{"formula": "Al2Ti5C3 MAX phase", "case": "neutral C vacancy (V_{C}) (site 1 of 2), 40-atom supercell, referenced to the pure elements", "xc": "r2SCAN", "remark": "doubtful: it includes the strain energy of another functional's geometry", "formation enthalpy [eV]": 2.64}
{"formula": "3R-MoSe2", "case": "atomically thin sheet, 1-layer", "xc": "TPSS", "EA [eV]": 3.79}
{"formula": "(100) Cs2Se3 surface", "sg": "Cmc21, no. 36", "case": "4.1 Å thick", "xc": "PBEsol", "valence band maximum below the vacuum level [eV]": 4.42}
{"formula": "SnGe2N4", "sg": "P21/m", "case": "(010) surface, 6.4 Å film", "xc": "PBE0@PBE", "calculated bandgap [eV]": 2.24}
{"formula": "As2Se3", "sg": "C2/m, no. 12", "case": "atomically thin sheet, 1-layer", "xc": "PBE+D3(BJ)", "EA [eV]": 4.34}
{"formula": "NiSi", "sg": "Pmmn, no. 59", "case": "Zn-on-Ni substitution (Zn_{Ni}), 1 out of 16", "xc": "r2SCAN", "substitutional energy [eV]": 2.41}
{"formula": "TiZr3HfN5", "sg": "R3m, no. 160", "case": "Pb-on-Hf substitution (Pb_{Hf}), 1 out of 4", "xc": "r2SCAN", "mean density of states in a window of roughly ±0.4 eV centred on E_F [states/eV per atom]": 0.315}
{"formula": "Ge3Si3N8", "sg": "Cc, no. 9", "case": "Al-on-Ge substitution (Al_{Ge}) (site 3 of 3), 1 out of 6", "xc": "PBEsol", "remark": "doubtful: it includes the strain energy of another functional's geometry", "substitutional energy [eV]": -1.28}